Computed values

Q: What does HSE give for an Al_Si-Al_Si pair in α-quartz silica (P3221) (ground-state configuration in each charge state) (remark: the supercell may bias an open shell's anisotropy; not checked against measurements)?
A: The ∂E^f/∂ε_biax, (001) plane, tensile ε > 0, q = -1, EF = VBM is -89 meV/%, the rate of change of the formation energy with uniaxial-stress tensile strain along [100], q = -1, Fermi energy at the valence band edge, lowest value over orientations is -55 meV/% and the max. dE_f/dε over orientations (uniaxial stress ∥ [100], tensile ε > 0, q = -1, EF = E_VBM) is -32 meV/%.

Task: estimate the DD-r2SCAN result for a Lu_Hf-Ta_Hf pair in monoclinic hafnium oxide (P21/c) (ground-state configuration in each charge state) (remark: the supercell may bias an open shell's anisotropy; not checked against measurements).
Answer: ∂E^f/∂ε_biax, (001) plane, tensile ε > 0, q = -1, EF = VBM -83 meV/% and strain derivative of the defect formation energy under uniaxial tension along [100], charge state -1, Fermi level at the VBM -70 meV/%

Task: estimate the DD-r2SCAN result for a Ca_Ga-Mg_Ga pair in monoclinic gallium oxide (ground-state configuration in each charge state) (remark: the pair may not be bound; the supercell may bias an open shell's anisotropy; not checked against measurements).
Answer: ∂E^f/∂ε_biax, (001) plane, tensile ε > 0, q = -1, EF = VBM -326 meV/% and strain derivative of the defect formation energy under uniaxial tension along [100], charge state -1, Fermi level at the VBM -71 meV/%

Task: estimate the r²SCAN result for Sc on Hf's site next to interstitial H in HfZrO4 (Pc) (an ordered alloy, in its lowest form at each charge) (remark: the supercell may bias an open shell's anisotropy; not checked against measurements).
Answer: ∂E^f/∂ε_biax, (001) plane, tensile ε > 0, q = +1, EF = VBM -2 meV/% and strain derivative of the defect formation energy under uniaxial tension along [100], charge state +1, Fermi level at the VBM 7 meV/%

Q: What does DD-r2SCAN give for a N_O-Sn_In pair in bixbyite indium oxide (ground-state configuration in each charge state) (remark: the supercell may bias an open shell's anisotropy; not checked against measurements)?
A: The minimum dE_f/dε over defect orientations for biaxial tensile strain in the (001) plane, q = +1, EF at the VBM is -24 meV/%, the upper bound over defect orientations of the formation energy change per unit tensile biaxial strain in the (001) plane, charge +1, Fermi level at VBM is 28 meV/%, the rate of change of the formation energy with uniaxial-stress tensile strain along [110], q = +1, Fermi energy at the valence band edge, lowest value over orientations is -14 meV/% and the max. dE_f/dε over orientations (uniaxial stress ∥ [110], tensile ε > 0, q = +1, EF = E_VBM) is 20 meV/%.

Task: estimate the HSE result for B on Si's site next to Si on Hf's site in HfSiO4 (I41/amd) (in its lowest form at each charge) (remark: the supercell may bias an open shell's anisotropy; not checked against measurements).
Answer: ∂E^f/∂ε_biax, (001) plane, tensile ε > 0, q = -2, EF = VBM 55 meV/%, rate of change of the formation energy with uniaxial-stress tensile strain along [100], q = -2, Fermi energy at the valence band edge, lowest value over orientations -19 meV/% and max. dE_f/dε over orientations (uniaxial stress ∥ [100], tensile ε > 0, q = -2, EF = E_VBM) 71 meV/%

Task: estimate the HSE result for the point defect Mn_Al in rhombohedral perovskite lanthanum aluminate (ground-state configuration in each charge state) (remark: rough, as the host's stress is far from linear; the supercell may bias an open shell's anisotropy; not checked against measurements).
Answer: ∂E^f/∂ε_biax, (001) plane, tensile ε > 0, q = +1, EF = VBM -22 meV/% and strain derivative of the defect formation energy under uniaxial tension along [100], charge state +1, Fermi level at the VBM -5 meV/%

Q: What does DD-r2SCAN give for a C_O-N_O pair in alpha-alumina (R-3c) (ground-state configuration in each charge state) (remark: the supercell may bias an open shell's anisotropy; not checked against measurements)?
A: The formation energy sensitivity to equibiaxial tensile strain in the (001) plane for the defect with charge 0, ∂E_form/∂ε is -228 meV/%, the minimum ∂E_form/∂ε over orientations, uniaxial tension along [100] with lateral relaxation, charge state 0 is -109 meV/% and the strain sensitivity of the defect formation energy under [100] uniaxial tensile stress, signed maximum over orientations (q = 0) is -49 meV/%.

Q: What does r²SCAN give for a C_Si-Mg_Si pair in β-silicon nitride (ground-state configuration in each charge state) (remark: the supercell may bias an open shell's anisotropy; not checked against measurements)?
A: The ∂E^f/∂ε_biax, (001) plane, tensile ε > 0, q = -1, EF = VBM is -233 meV/%, the rate of change of the formation energy with uniaxial-stress tensile strain along [100], q = -1, Fermi energy at the valence band edge, lowest value over orientations is -178 meV/% and the max. dE_f/dε over orientations (uniaxial stress ∥ [100], tensile ε > 0, q = -1, EF = E_VBM) is 57 meV/%.

Q: What does DD-r2SCAN give for the point defect Rh_Mg in rock-salt magnesium oxide (ground-state configuration in each charge state) (remark: the supercell may bias an open shell's anisotropy; not checked against measurements)?
A: The ∂E^f/∂ε_biax, (001) plane, tensile ε > 0, q = -1, EF = VBM is -146 meV/% and the strain derivative of the defect formation energy under uniaxial tension along [110], charge state -1, Fermi level at the VBM is -69 meV/%.

Task: estimate the DD-r2SCAN result for Mg on Sc's site next to a vacancy of O in cubic Sc2O3 (Ia-3) (in its lowest form at each charge) (remark: the supercell may bias an open shell's anisotropy; not checked against measurements).
Answer: minimum dE_f/dε over defect orientations for biaxial tensile strain in the (001) plane, charge state 0 13 meV/%, upper bound over defect orientations of the formation energy change per unit tensile biaxial strain in the (001) plane, defect charge 0 29 meV/%, minimum ∂E_form/∂ε over orientations, uniaxial tension along [110] with lateral relaxation, charge state 0 -8 meV/% and strain sensitivity of the defect formation energy under [110] uniaxial tensile stress, signed maximum over orientations (q = 0) 24 meV/%

Task: estimate the DD-r2SCAN result for vanadium incorporated on the tin sublattice in rutile tin dioxide (P42/mnm) (ground-state configuration in each charge state) (remark: the supercell may bias an open shell's anisotropy; not checked against measurements).
Answer: ∂E^f/∂ε_biax, (001) plane, tensile ε > 0, q = -1, EF = VBM 30 meV/% and strain derivative of the defect formation energy under uniaxial tension along [100], charge state -1, Fermi level at the VBM 6 meV/%